[r²SCAN] non-crystalline In–Ga–Zn oxide with [In]:[Ga]:[Zn] = 1:4:1, Zn atom (bonded to 4 O; 3.94 Å from the defect) at interstitial H (charge -1; as H on metal; nearest metals Ga at 1.6 Å, Zn at 1.8 Å, Ga at 2.8 Å, Ga at 2.9 Å and In at 3.1 Å) (remark: not checked against measurements; a learned potential made the glass; usually not the lowest form at this charge; includes a lasting rearrangement of the glass; without the cell's charged background, about 0.2 eV higher per unit of positive charge; with the core hole its sign may differ): initial-state Zn 1s core-level shift (CLS) from the mean Zn binding energy in the defect-free film = -0.14 eV, Zn 1s binding energy shift without final-state effects, relative to the same atom in the absence of the defect = -0.13 eV
[HSE06 on r²SCAN geometries] amorphous In-Ga-O with In:Ga = 1:5, O atom (bonded to 3 Ga; 3.14 Å from the defect) at an O vacancy (charge +2; the missing O was bonded to 1 In and 2 Ga; nearest metals Ga at 2.5 Å, In at 2.7 Å, In at 3.4 Å, Ga at 3.6 Å and Ga at 3.7 Å) (remark: such values missed their lab check; a learned potential made the glass; includes a lasting rearrangement of the glass): electric quadrupole coupling constant C_Q of the O-17 nucleus = 6.37 MHz
[r²SCAN ΔSCF on r²SCAN+rVV10 geometries] bare (111) surface of cubic bixbyite In2O3, Hf atom (bonded to 4 N, and to O of the surface) of intact adsorbed Hf(NEtMe)4, 0.56 nm⁻² coverage (remark: its lab check passed, but had no case like this; its calibration, in a metal, may not carry over; less sure for a transition metal in a compound): Hf 4f7/2 core ionization energy (relative to the vacuum level of the surface with no adsorbate, calibrated using one experimental peak) = 20.90 eV
[rev-vdW-DF2] parallel bilayer of CdI2-type ZnBr2 on ZrS2 sliding from AbC AbC to AbC BcA stacking, stacking listed bottom to top, anions in uppercase, layers strained to a common in-plane lattice constant (remark: not checked against measurements; sensitive to the choice of valence shells): interlayer binding energy for AbC AbC stacking = 16.13 meV/Å^2, sliding barrier relative to AbC AbC stacking = 18.15 meV per unit cell, energy barrier per unit area for interlayer sliding away from AbC AbC stacking = 1.539 meV/Å^2, sliding activation energy out of AbC BcA stacking = 5.81 meV per unit cell, peak sliding shear stress from the AbC AbC stacking configuration = 313 MPa
[HSE06 on r²SCAN geometries] amorphous Ga-Zn-O with Ga:Zn = 5:1, O atom (bonded to 3 Ga at 1.83 to 1.92 Å) (the 2nd highest in coupling of 3 such), no defects, quench #6 (remark: such values missed their lab check; a learned potential made the glass): electric quadrupole coupling constant C_Q of the O-17 nucleus = 5.59 MHz
[LC-ωPBE-D3(BJ)/SMD//B3LYP-D4] aqueous cleavage of the B-O bond of B(OH)2-OPO(OH)2 (a cluster model of borophosphosilicate glass) by H3PO4, microsolvated by 3 extra waters, 1 mol/L etchant, associative route (remark: this method missed its lab check; a lower path may exist): ΔG‡(25 °C, largest rise from reactants or any earlier minimum) = 26.0 kJ/mol, log10 of the Eyring rate constant per bond (s⁻¹) at 25 °C and 1 M etchant = 8.2
[r²SCAN] amorphous Ga-Zn-O with Ga:Zn = 1:5, O atom (bonded to 1 Ga and 2 Zn; 3.81 Å from the defect) at interstitial H (charge -1; as H on metal; nearest metals Zn at 1.6 Å, Zn at 1.8 Å, Zn at 3.1 Å, Zn at 3.2 Å and Ga at 3.3 Å) (remark: not checked against measurements; a learned potential made the glass; usually not the lowest form at this charge; without the cell's charged background, about 0.2 eV higher per unit of positive charge; with the core hole its sign may differ): initial-state O 1s core-level shift (CLS) from the mean O binding energy in the defect-free film = -0.47 eV, O 1s binding energy shift without final-state effects, relative to the same atom in the absence of the defect = 0.03 eV
[ωB97M-V//ωB97X-D3(BJ)] gas-phase dissociation La(NMe2)2(OH)⁺ → La(NMe2)(OH) + NMe2⁺ (rearranged) (remark: not checked against measurements): dissociation energy at 0 K = 2.61 eV